Simulation summary

rhombohedral Cs₆PdSn₂ (R3̄m, #166), without spin polarization
functional: DFT-r2SCAN
theoretical band gap: 0.00 eV

rhombohedral Ba₁₆CuGe₁₅Si₁₆ (R3, #146)
functional: DFT-r2SCAN
density: 4.96 g/cm³
energy above competing phases: 54 meV/atom
cohesive energy: 4.02 eV/atom
states at Fermi level: 0.16 per eV per atom

Sm2(SeO3)3 (P-1)
functional: derived from HSE06, and from the study of self-trapping (r2SCAN, with the carrier's self-interaction removed), with any spin-orbit correction
remark: 4f levels left out
theoretical band gap, with any spin-orbit shift, less the depth of the self-trapped hole's level: 3.33 eV

monoclinic Y₂Zr₃Si₄ (P2₁/c, #14)
functional: r2SCAN+rVV10
volume: 20.1 Å³/atom

cubic CdZn₃S₄ (P4̄3m, #215), aluminum in an interstitial position (Alᵢ)
functional: r2SCAN, against HSE06's band edges
defect's donor level, below the conduction-band bottom: 0.41 eV
defect's acceptor level, above the valence-band top: 2.71 eV
defect's deepest level, from the nearer band edge: 1.05 eV

D019 MoIr₃
functional: DFT-r2SCAN
density: 19.43 g/cm³
energy above competing phases: -68 meV/atom
cohesive energy: 7.09 eV/atom
states at Fermi level: 0.53 per eV per atom

triclinic NaNd₃MnTi₃O₁₂(11̄1) surface (P1, #1)
functional: DFT-r2SCAN
surface energy: 1.36 J/m2

tetragonal Ga₂SiSe (I4̄2d, #122), start: r²SCAN
functional: G0W0@r2SCAN
least direct gap by G0W0 from r2SCAN: 2.12 eV
excess of the least direct gap over the band gap by G0W0 from r2SCAN: 0.14 eV

orthorhombic ZrNb₂SiC (Cmcm, #63)
functional: DFT-r2SCAN
density: 6.93 g/cm³
energy above competing phases: 51 meV/atom
cohesive energy: 6.93 eV/atom
states at Fermi level: 0.37 per eV per atom

NaSi (C2/c)
functional: DFT-r2SCAN
net moment: 0.00 μB/atom

tetragonal TiFePd₆ (P4/mmm, #123)
functional: DFT-r2SCAN
shear modulus: 81 GPa
Young's modulus: 213 GPa

half-Heusler yttrium palladium bismuthide
functional: DFT-r2SCAN
density: 8.98 g/cm³
energy above competing phases: -142 meV/atom
cohesive energy: 4.55 eV/atom

CaPtZn2 (Pnma)
functional: DFT-r2SCAN
energy of formation: -0.68 eV/atom

monoclinic calcium monoaluminate (CaAl₂O₄) (P2₁/m, #11)
functional: evGW0
theoretical band gap: 8.56 eV

La3GdO6 (Ia-3)
functional: DFT-r2SCAN
shear modulus: 45 GPa
Young's modulus: 121 GPa

chalcopyrite BeSiP₂
functional: DFT-r2SCAN
electronic permittivity by r2SCAN: 8.68

cubic Ti₆PtBi(210) surface (Pm3̄, #200)
functional: DFT-r2SCAN
work function: 3.89 eV

Pd7WSe16 (R-3)
functional: DFT-HSE06
theoretical band gap: 0.00 eV

half-Heusler MgPtSb
functional: DFT-r2SCAN
energy of formation: -0.79 eV/atom

orthorhombic CuAlTeS(101) surface (I2₁2₁2₁, #24)
functional: DFT-r2SCAN
surface energy: 0.32 J/m2

monoclinic LiPd₃Si₂(211̄) surface (P2₁/m, #11)
functional: DFT-r2SCAN
work function: 4.39 eV

rhombohedral Ag₈Ga₇SbO₁₆(011̄2) surface (R3̄m, #166)
functional: DFT-r2SCAN
surface energy: 0.45 J/m2

cubic FeIr₃ (Pm3̄m, #221)
functional: DFT-r2SCAN
largest atomic moment: 3.21 μB
magnetisation: 0.00 T
size of the spin polarisation at Fermi level: 0.00 %
lead of parallel spins over the best other order: -53 meV per magnetic atom

orthorhombic ZrCuSi (Pnma, #62)
functional: DFT-r2SCAN
shear modulus: 92 GPa
Young's modulus: 231 GPa